First-principles data

Q: What does r2SCAN meta-GGA give for Fe$_2$TiSi (Cm, #8)?
A: The density is 6.19 g/cm³, the energy above competing phases is 99 meV/atom, the cohesive energy is 5.10 eV/atom and the states at Fermi level is 0.38 per eV per atom.

Q: What does r2SCAN meta-GGA give for La$_2$AgPO$_2$ (P6$_3$/mmc, #194)?
A: The density is 6.49 g/cm³, the energy above competing phases is 23 meV/atom and the cohesive energy is 5.76 eV/atom.

Q: What does rev-vdW-DF2 give for Si2Te3 (P-31m)?
A: The density is 5.19 g/cm³, the energy above competing phases is 38 meV/atom and the states at Fermi level is 0.41 per eV per atom.
When Si2Te3 (hexagonal, P-31c) is measured, the density is 4.5 g/cm³.

Q: What does r2SCAN+U+rVV10 give for CaMg$_5$Ni$_2$O$_8$ (I4/mmm, #139)?
A: The density is 4.33 g/cm³ and the energy above competing phases is 59 meV/atom.